With optB88-vdW, we obtain for WMoGeSi3 (Cm, monoclinic) a density of states within about 0.2 eV of the Fermi level of 0.120 states/eV per atom.

Calculations on Mn2STe (P2_1/m, monoclinic) (-2.4% strain applied along the [001] axis) with PBE (remark: doubtful) yield a density of states within about 0.2 eV of the Fermi level of 0.093 states/eV per atom.

With SCAN, we obtain for inverse Heusler Mn2CoGe (F-43m) (-0.5% uniaxial strain along [001]) (remark: doubtful) a density of states within about 0.2 eV of the Fermi level of 0.438 states/eV per atom, a mean Fermi velocity of 2.836 10⁵ m/s, a spin polarisation near the Fermi level of 98.12 % and a largest spin moment on one atom of 3.201 μB.

Calculations on Hf4ZrN5 (R-3m, rhombohedral) (+1% (010) biaxial strain) with r2SCAN yield a density of states within about 0.2 eV of the Fermi level of 0.301 states/eV per atom.

With PBE, we obtain for Zr3Ti2N5 (C2/m) (-4.5% biaxial strain in the (100) plane, other dimensions held) a density of states within about 0.2 eV of the Fermi level of 0.355 states/eV per atom, an energy relative to the unstrained cell of 103.6 meV/atom and a mean in-plane stress, positive in tension of -37.19 GPa.

With PBEsol, we obtain for CdTaSb2 (P3m1, trigonal) a density of states within about 0.2 eV of the Fermi level of 0.882 states/eV per atom and a mean Fermi velocity of 1.666 10⁵ m/s.

Calculations on CoNiO3 (R-3) (-4.5% biaxial strain in the (0001) plane) with PBE yield a density of states within about 0.2 eV of the Fermi level of 0.404 states/eV per atom, a spin polarisation near the Fermi level of 95.00 % and a largest spin moment on one atom of 0.803 μB.

Calculations on MnPdPtCo (P4mm, tetragonal) with TPSS yield a density of states within about 0.2 eV of the Fermi level of 1.154 states/eV per atom, a mean Fermi velocity of 2.778 10⁵ m/s, a spin polarisation near the Fermi level of -5.12 % and a largest spin moment on one atom of 3.182 μB.

With LAK, we obtain for Cd4SnS3Te2 (I4mm, tetragonal) a density of states within about 0.2 eV of the Fermi level of 0.134 states/eV per atom.

With PBEsol, we obtain for TaNbB2 (Amm2, orthorhombic) (+2% strain applied along the [100] axis) a density of states within about 0.2 eV of the Fermi level of 0.217 states/eV per atom, an energy relative to the unstrained cell of 6.334 meV/atom and a uniaxial stress, positive in tension of 9.450 GPa.

With AM05, we obtain for AlPtCu2 (P2/m, monoclinic) a density of states within about 0.2 eV of the Fermi level of 0.354 states/eV per atom and a mean Fermi velocity of 6.380 10⁵ m/s.

Calculations on GaTaSe4 (Cmmm, orthorhombic) (with the lattice vectors of CrTaSe4) with r²SCAN+rVV10 yield a density of states within about 0.2 eV of the Fermi level of 0.188 states/eV per atom.

Calculations on Mn2Fe3Ni5 (P2/m) (-1.5% biaxial strain in the (001) plane) with PBE yield a density of states within about 0.2 eV of the Fermi level of 0.831 states/eV per atom, a spin polarisation near the Fermi level of -26.33 %, a largest spin moment on one atom of 3.208 μB, an energy relative to the unstrained cell of 5.034 meV/atom and a mean in-plane stress, positive in tension of -3.999 GPa.

Calculations on Ga3AlN2As2 (Cmm2, orthorhombic) (+2% (001) biaxial strain) with PBE+D3 (remark: doubtful) yield a density of states within about 0.2 eV of the Fermi level of 0.096 states/eV per atom.

With PBE, we obtain for NbMoN2 (P-3m1, trigonal) (+1% (10-10) biaxial strain) a density of states within about 0.2 eV of the Fermi level of 0.392 states/eV per atom and a mean Fermi velocity of 6.000 10⁵ m/s.

With revTPSS, we obtain for WSb (P63/mmc) (on the lattice of CrSb) a density of states within about 0.2 eV of the Fermi level of 1.039 states/eV per atom.